## polar orthorhombic HfO<sub>2</sub> (Pca2<sub>1</sub>, no. 29), fluorine substituting for oxygen (F<sub>O</sub>), charge 0, spin 1/2, on the O site with 3 Hf at a mean 2.10 Å, about C1 symmetry
PBEsol on HSE06 geometries results
remark: this charge is never the stable one; the electron may be partly the host's own
integrated spin density summed over all F sites: 0.01 electrons
integrated spin density summed over all Hf sites: 0.64 electrons
integrated spin density summed over all O sites: 0.35 electrons

## Ga1 In1 O4 Zn1 (P2/m, no. 10), fluorine–magnesium defect pair (F<sub>i</sub>–Mg<sub>Zn</sub>), Ga and Zn ordered in rows, charge 0, spin 1/2, about C1 symmetry
r2SCAN on HSE06 geometries results
remark: a lower, rearranged state exists
integrated spin density summed over all F sites: 0.04 electrons
integrated spin density summed over all Ga sites: -0.01 electrons
integrated spin density summed over all In sites: 0.00 electrons
integrated spin density summed over all Mg sites: 0.00 electrons
integrated spin density summed over all O sites: 0.96 electrons
integrated spin density summed over all Zn sites: 0.02 electrons

## Si, oxygen–fluorine defect pair (O<sub>i</sub>–F<sub>i</sub>), charge 0, spin 1/2, about Cs symmetry
PBEsol on HSE06 geometries results
remark: this charge is never the stable one
integrated spin density summed over all F sites: 0.02 electrons
integrated spin density summed over all O sites: 0.01 electrons
integrated spin density summed over all Si sites: 0.97 electrons